- DyMg2Cu9 (space group P63/mmc): r2SCAN average volume per atom 14 Å^3/atom
- Ba6Bi2PN (space group P21/c): r2SCAN+rVV10 calculated smallest direct gap including spin–orbit coupling (SOC) 0.83 eV
- ScCo12B6 (space group R-3m): r2SCAN Bader partial charge averaged over Sc sites 1.74 e, Bader partial charge averaged over Co sites 0.03 e, Bader partial charge averaged over B sites -0.36 e
- La3Pd3In2Sn (space group Amm2): r2SCAN D(EF) 0.64 per eV per atom
- CaZnAl3 (space group I-4m2): r2SCAN average Bader volume per Ca atom 14.8 Å3, average Bader volume per Zn atom 22.4 Å3, average Bader volume per Al atom 20.0 Å3
- ZrFe4Ag (space group F-43m): r2SCAN plasma energy 3.18 eV, root-mean-square Fermi velocity 4.40 ×10⁵ m/s, bulk resistivity × electron mean free path 24.5 ×10⁻¹⁶ Ω m², current spin polarization 65 %
- Cs2TlPdF6 (space group Fm-3m): r2SCAN μ0M 0.059 T, spin polarization at the Fermi level 100 %
- corkite (PbFe3(PO4)(SO4)(OH)6): r2SCAN+U shifted to the HSE06 gap refractive index at 589 nm (E ⊥ c) 1.90, RI at 589 nm (along c) 1.93 [measured: refractive index = 1.93 (corkite, at 589 nm, in the basal plane)]
- RhPdPtSb (space group P4/nmm): r2SCAN D(EF) 0.36 per eV per atom
- La5C2I9 (space group P-1): r2SCAN+rVV10 electron effective mass mn* (density of states) 3.0 m0, effective density of states in the conduction band at 300 K 1.3e+20 cm^-3, energy of the next conduction band above the lowest one 0.01 eV, hole effective mass mh* 3.6 m0, hole density-of-states effective mass 5.4 m0, effective valence band density of states (300 K) 3.2e+20 cm^-3
- Rb2CoNp3O12 (space group R-3m): r2SCAN net magnetization 0.1 μB per atom
- MnBAsO (space group Pmc21): r2SCAN d ln μ/d ln V of the magnetic moment μ 0.23, bulk modulus under hydrostatic loading 53.7 GPa